{"formula": "Eu₈In₃", "sg": "P1̄", "xc": "r²SCAN", "mean Bader charge (Eu) [e]": 0.89, "mean Bader charge (In) [e]": -2.37}
{"formula": "Nb3Rh3Ir2", "sg": "Pmmm", "xc": "r²SCAN", "resistivity times mean free path along worst axis [×10⁻¹⁶ Ω m²]": 14.6}
{"formula": "Zr3Al2N", "sg": "P4132", "xc": "r²SCAN", "elastic constant (C11) [GPa]": 270, "elastic constant (C12) [GPa]": 87.6, "elastic constant (C44) [GPa]": 92.0}
{"formula": "NaAsS₂", "sg": "P2₁/c", "xc": "r2SCAN shifted to the HSE06 gap", "calculated onset above band gap [eV]": 0.21, "onset of direct absorption at 10 per μm [eV]": 2.79, "direct absorption at 589 nm [per μm]": 0.30, "efficiency of an ideal solar cell 0.5 μm thick by direct absorption [%]": 17.3}
{"formula": "Sc₃MgN", "sg": "Pm", "xc": "r²SCAN", "volume [Å³ per atom]": 19.1}
{"formula": "V3W3B8", "sg": "Pmm2", "xc": "r²SCAN", "remark": "metallic, and in good metals electrons carry most of the heat", "bulk over shear modulus": 1.39, "longitudinal sound speed [km/s]": 7.79, "transverse sound speed [km/s]": 4.72, "mean sound speed [km/s]": 5.22, "Debye temperature [K]": 745, "minimum lattice thermal conductivity [W/(m K)]": 2.2}
{"formula": "Fr₆Te₂Se", "sg": "Immm", "xc": "r2SCAN+rVV10", "volume [Å³ per atom]": 57.4}
{"formula": "V2MoO8", "sg": "Cmm2", "xc": "r2SCAN+rVV10 shifted to the HSE06 gap", "calculated onset above band gap [eV]": 0.93, "onset of direct absorption at 10 per μm [eV]": 3.56, "direct absorption at 589 nm [per μm]": 0.00, "efficiency of an ideal solar cell 0.5 μm thick by direct absorption [%]": 3.2}
{"formula": "Tb₃Ni₆Al₂", "sg": "Im3̄m", "xc": "r²SCAN", "shear modulus [GPa]": 54.0, "Young's modulus [GPa]": 139, "Poisson ratio": 0.29, "density [g/cm³]": 8.38, "hydrostatic bulk modulus [GPa]": 108, "universal anisotropy index": 0.39}
{"formula": "Sc2Rh5SnB2", "sg": "P4/mbm", "xc": "r²SCAN", "interband ε2 (3 eV)": 14, "interband ε2 (5 eV)": 12}
{"formula": "PbB₁₂H₁₂", "sg": "P31c", "xc": "r2SCAN shifted to the HSE06 gap", "refractive index at 589 nm (across c)": 1.98, "refractive index at 589 nm (along c)": 2.00}
{"formula": "SbTe2", "sg": "Cmce", "xc": "r2SCAN+rVV10", "bulk modulus [GPa]": 42}
{"formula": "AgAu2InTe4", "sg": "I-42m", "xc": "r2SCAN+rVV10", "elastic constant (C11) [GPa]": 58.0, "elastic constant (C12) [GPa]": 53.0, "elastic constant (C13) [GPa]": 52.9, "elastic constant (C33) [GPa]": 64.6, "elastic constant (C44) [GPa]": 12.9, "elastic constant (C66) [GPa]": 11.3}
{"formula": "YIrO4", "sg": "P21/c", "xc": "r²SCAN", "volume [Å³ per atom]": 12.1}
{"formula": "Sc2MgHfN", "sg": "P4/mmm", "xc": "r²SCAN", "unscreened plasma energy of free electrons [eV]": 3.15, "least unscreened plasma energy over polarisations [eV]": 2.95, "lowest plasmon [eV]": 15.64, "interband onset [eV]": 0.44, "sunlight absorbed by an opaque piece [%]": 51, "daylight through a 10 nm film [%]": 27}
{"formula": "MnFe₆Co₂", "sg": "C2/m", "xc": "r²SCAN", "mean Bader charge (Mn) [e]": 0.32, "mean Bader charge (Fe) [e]": 0.04, "mean Bader charge (Co) [e]": -0.28}